{"formula": "fcc Cu(111) junction with an S areal density of 3 × 10¹⁸ m⁻² between the two Cu leads", "case": "sequence given from the bottom, parallel close-packed rows, twinned leads", "xc": "DFT-PBEsol", "remark": "the same calculation in r2SCAN missed its lab check; an idealized interface", "work of separation W_sep at the weakest plane [J/m^2]": 2.62}
{"formula": "Σ5 (310)[001] symmetric tilt grain boundary in bcc W", "xc": "RPBE", "remark": "not checked against measurements", "interfacial work of separation [J/m^2]": 5.03}
{"formula": "Σ27 (115)[1-10] symmetric tilt grain boundary in bcc Mo", "xc": "DFT (r2SCAN)", "remark": "not checked against measurements", "interfacial work of separation [J/m^2]": 4.49}
{"formula": "fcc Rh(001) junction with an O areal density of 3.5 × 10¹⁸ m⁻² between the two Rh leads", "case": "bottom-up layer sequence, 0° between close-packed rows", "xc": "RPBE", "remark": "the same calculation in r2SCAN missed its lab check; an idealized interface", "work of separation W_sep at the weakest plane [J/m^2]": 3.05}